{"formula": "HfZr2TiO8", "sg": "I-4", "xc": "PBE0", "remark": "doubtful: it includes the strain energy of another functional's geometry", "mixing enthalpy with respect to I-42m HfZr3O8 and I-42m HfTi3O8 [meV per atom]": -27.14}